Q: What does MACE-MPA-0 (machine-learned potential) give for trigonal V$_{2}$NbBC$_{2}$ (P3m1, #156)?
A: The ΔE$_{f}$ is -0.45 eV atom⁻¹.

Q: What does DFT-PBE give for hexagonal WN (P$\bar{6}$m2, #187)?
A: The ΔE$_{f}$ is -0.08 eV atom⁻¹.
In the lab, WN (P-6m2) shows a formation enthalpy of -24.5 kJ/mol (δ, WC-type, 298 K).

Task: estimate the SevenNet-l3i5 (machine-learned potential) result for monoclinic Sc$_{4}$O$_{3}$SeS$_{2}$ (C2, #5).
Answer: ΔE$_{f}$ -2.46 eV atom⁻¹

Q: What does PBE+D3(BJ) give for trigonal SnGe$_{3}$S$_{7}$Se (P3m1, #156)?
A: The ΔE$_{f}$ is -0.37 eV atom⁻¹.

Q: What does DFT-PBE give for Bi2InGaO6 (R3)?
A: The ΔE$_{f}$ is -1.34 eV atom⁻¹.

Task: estimate the DFT-PBE result for monoclinic HfGeSi$_{4}$N$_{8}$ (Pm, #6) (remark: doubtful: it includes the strain energy of another functional's geometry).
Answer: ΔE$_{f}$ -0.95 eV atom⁻¹

Task: estimate the rev-vdW-DF2 result for a 2D form of 3R-TaS$_{2}$ (1-layer).
Answer: ΔE$_{f}$ -1.12 eV atom⁻¹

Task: estimate the DFT-PBEsol result for orthorhombic LiBC$_{5}$ (Amm2, #38) (remark: doubtful: it includes the strain energy of another functional's geometry).
Answer: ΔE$_{f}$ -0.16 eV atom⁻¹